SrO-terminated tetragonal SrTiO3 (001), originally clean, after adsorbing 7.4 HCl per square nanometre (cell area 1.21 nm²) was studied in r2SCAN+rVV10 (remark: a rebuilt layer, which a real surface needn't reach; from a provisional projection), where its mean ICOHP of the intact back bonds to O before the modification (surface Ti bonded to 1 Cl of the added atoms) equals -4.44 eV and its mean ICOHP of the intact back bonds to O after the modification (surface Ti bonded to 1 Cl of the added atoms) equals -5.07 eV.

initially bare a-Al2O3 with 14.4 HCl adsorbed per nm² (cell area 1.11 nm²) was studied in r2SCAN+rVV10 (remark: a rebuilt layer, which a real surface needn't reach; from a provisional projection; one patch of a glass that a learned potential made), where its mean ICOHP of the intact back bonds to O before the modification (surface Al bonded to 1 Cl of the added atoms) equals -5.90 eV and its mean ICOHP of the intact back bonds to O after the modification (surface Al bonded to 1 Cl of the added atoms) equals -5.46 eV.